{"compound": "NiThF₆", "space_group": "Fm3̄m, no. 225", "method": "r²SCAN+U", "distance to the next valence band of its spin [eV]": 0.00}
{"compound": "PuBr₂", "space_group": "P3̄m1, no. 164", "method": "r²SCAN+rVV10", "resistivity times mean free path along worst axis [×10⁻¹⁶ Ω m²]": 671, "spin polarisation of current [%]": 100}
{"compound": "Ac₃Al₂VO₉", "space_group": "P3̄m1, no. 164", "method": "HSE06", "calculated band gap [eV]": 2.90}
{"compound": "CaCr₃(P₂O₇)₂", "space_group": "P2₁/c, no. 14", "method": "r²SCAN+U shifted to the HSE06 gap", "onset of direct absorption at 1 per μm [eV]": 3.73, "calculated onset above band gap [eV]": 0.10, "onset of direct absorption at 10 per μm [eV]": 6.72, "direct absorption at 589 nm [per μm]": 0.00, "efficiency of an ideal solar cell 0.5 μm thick by direct absorption [%]": 0.3}
{"compound": "La2MgAlO6", "space_group": "R-3", "method": "r²SCAN", "interband ε2 (0.5 eV)": 15, "interband ε2 (0.75 eV)": 7.5, "interband ε2 (1 eV)": 4.0, "interband ε2 (1.25 eV)": 1.6, "interband ε2 (1.5 eV)": 1.1, "interband ε2 (2 eV)": 0.61}
{"compound": "Y₂RhIn₈", "space_group": "P4/mmm, no. 123", "method": "r²SCAN", "permittivity at 633 nm (ε1)": -5.3, "permittivity at 633 nm (ε2)": 28}
{"compound": "ThPtSi", "space_group": "I41md", "method": "r²SCAN", "nearest neighbours (Pt–Si) [Å]": 2.42, "nearest neighbours (Th–Si) [Å]": 3.18}
{"compound": "FrAlCr2O8", "space_group": "P-3m1", "method": "r²SCAN+U", "calculated least direct gap [eV]": 2.58, "calculated band gap with spin-orbit coupling [eV]": 2.58, "calculated least direct gap with spin-orbit coupling [eV]": 2.58}